DFT results

Si4GeCSn2 in Cm was studied in r2SCAN meta-GGA, where its D(E) averaged from about 0.2 eV below to about 0.2 eV above EF equals 0.079 states/eV per atom.
Within WC, TiPtSi4 (titanium platinum silicide) in Amm2 is found to have a D(E) averaged from about 0.2 eV below to about 0.2 eV above EF of 0.511 states/eV per atom.
Sn3CuO4 in P4mm was studied in PBE+D3(BJ), where its D(E) averaged from about 0.2 eV below to about 0.2 eV above EF equals 0.214 states/eV per atom.
Within DFT (PBE), LiAgB2 (lithium silver boride) in P-6m2 (at a pressure of 6 GPa) is found to have a D(E) averaged from about 0.2 eV below to about 0.2 eV above EF of 0.146 states/eV per atom.
the Ag-In compound Ag2In in P6_3/mmc was studied in PW91, where its D(E) averaged from about 0.2 eV below to about 0.2 eV above EF equals 0.229 states/eV per atom.
the Na-Y-Bi compound NaYBi6 in P4/mmm (-3% biaxial strain parallel to (001)) was studied in revPBE, where its D(E) averaged from about 0.2 eV below to about 0.2 eV above EF equals 0.507 states/eV per atom and its mean biaxial stress (tension positive) equals -0.159 GPa.
Within DFT (PBE), the Fe-Co-Ni compound Fe3Co2Ni in Cmmm is found to have a D(E) averaged from about 0.2 eV below to about 0.2 eV above EF of 1.006 states/eV per atom, a spin polarization near EF of -70.82 % and a largest atomic spin magnetic moment of 2.807 μ_B.
Within DFT (PBE), the Fe-Co-Pt-Ni compound FeCoPtNi in Pmmm is found to have a D(E) averaged from about 0.2 eV below to about 0.2 eV above EF of 0.731 states/eV per atom, an average Fermi velocity of 3.419 10⁵ m/s, a spin polarization near EF of -55.95 % and a largest atomic spin magnetic moment of 2.966 μ_B.
TiCr2Ga6 in C222 (on the lattice of TiCr2Si6) was studied in DFT (PBE), where its D(E) averaged from about 0.2 eV below to about 0.2 eV above EF equals 0.725 states/eV per atom.
the Mg-Ru compound MgRu2 in Fd-3m was studied in DFT (PBE), where its D(E) averaged from about 0.2 eV below to about 0.2 eV above EF equals 1.301 states/eV per atom, its spin polarization near EF equals 4.25 % and its largest atomic spin magnetic moment equals 0.438 μ_B.
Within r2SCAN meta-GGA, ReMoO6 (rhenium molybdenum oxide) in P4/mmm (uniaxially strained by -1% along [100]) is found to have a D(E) averaged from about 0.2 eV below to about 0.2 eV above EF of 0.156 states/eV per atom, a strain-induced change in total energy of 2.708 meV atom⁻¹ and a uniaxial tensile stress (negative in compression) of -6.618 GPa.
bct Sn in I4/mmm was studied in PBEsol+SOC, where its D(E) averaged from about 0.2 eV below to about 0.2 eV above EF equals 0.518 states/eV per atom and its average Fermi velocity equals 15.30 10⁵ m/s.